Compound; Symmetry; Functional; Density of states within about 0.2 eV of the Fermi level [states/eV per atom]; Largest spin moment on one atom [μB]; Largest orbital moment on one atom, in size [μB]
CoNi₂Al; P4/mmm; PBEsol+SOC; 1.066; 1.134; 0.085